| Compound | Space group | Functional | Remark | Result |
|---|---|---|---|---|
| WO2Br2 | Cc | a calculation of effective masses (r2SCAN on HSE06+D3's structure, without spin-orbit coupling) | or more | largest principal value of the conduction-band effective mass tensor 50 m0 |
| ordered HfSe0.5S2.5 | Pm | a calculation of effective masses (r2SCAN on HSE06+D3's structure, without spin-orbit coupling) | or more | largest principal value of the conduction-band effective mass tensor 50 m0 |
| BaSnV2O8 | C2/m | r2SCAN | or more | largest principal value of the conduction-band effective mass tensor 50 m0 |
| Pb2HfTiO6 | P4mm | r2SCAN | or more | largest principal value of the conduction-band effective mass tensor 50 m0 |
| Ca2PbI6 | R-3m | r2SCAN | or more | largest principal value of the conduction-band effective mass tensor 50 m0 |
| CuSnTaS5 | P21/m | r2SCAN+rVV10 | or more | largest principal value of the conduction-band effective mass tensor 50 m0; effective hole mass mh* along the direction of largest mass 50 m0 |
| CaTiN2 | P4/nmm | r2SCAN | or more | largest principal value of the conduction-band effective mass tensor 50 m0 |
| Sr3Sc2O5I2 | Cmmm | r2SCAN+rVV10 | or more | largest principal value of the conduction-band effective mass tensor 50 m0; effective hole mass mh* along the direction of largest mass 50 m0 |
| Bi5O4S2Cl3 | I4mm | r2SCAN+rVV10 | or more | largest principal value of the conduction-band effective mass tensor 50 m0; effective hole mass mh* along the direction of largest mass 50 m0 |
| Ge2Te3I4 | P-3m1 | r2SCAN+D4 | or more | largest principal value of the conduction-band effective mass tensor 50 m0; effective hole mass mh* along the direction of largest mass 50 m0 |
| SrHfN2 | P4/nmm | a calculation of effective masses (r2SCAN on HSE06's structure, without spin-orbit coupling) | or more | largest principal value of the conduction-band effective mass tensor 50 m0 |
| Tl2FeIF4 | Amm2 | r2SCAN | or more | largest principal value of the conduction-band effective mass tensor 50 m0; effective hole mass mh* along the direction of largest mass 50 m0 |
| ZrNI | R-3m | r2SCAN+rVV10 | or more | largest principal value of the conduction-band effective mass tensor 50 m0 |
| LaFe3O6 | C2/m | r2SCAN+U | or more | largest principal value of the conduction-band effective mass tensor 50 m0; effective hole mass mh* along the direction of largest mass 50 m0 |
| Na2GeSeCl2 | Pmn2_1 | r2SCAN+rVV10 | or more | largest principal value of the conduction-band effective mass tensor 50 m0; effective hole mass mh* along the direction of largest mass 50 m0 |
| Pb2GaNbO6 | Cmc2_1 | r2SCAN | or more | largest principal value of the conduction-band effective mass tensor 50 m0 |